First-principles data

Crystal; Symmetry; Functional; Result
ScPd2AgAl2; P-3m1; DFT-r2SCAN; "states at the Fermi level per eV per atom of its element (Sc 3d) 0.89; states at the Fermi level per eV per atom of its element (Pd 4d) 0.17; states at the Fermi level per eV per atom of its element (Ag 4d) 0.076; states at the Fermi level per eV per atom of its element (Al 3p) 0.37"
monoclinic B2Pd8Sb; C2/m, no. 12; DFT-r2SCAN; "states at the Fermi level per eV per atom of its element (Pd 4d) 0.26; states at the Fermi level per eV per atom of its element (B 2p) 0.31; states at the Fermi level per eV per atom of its element (Sb 5s) 0.079; states at the Fermi level per eV per atom of its element (Sb 5p) 0.44"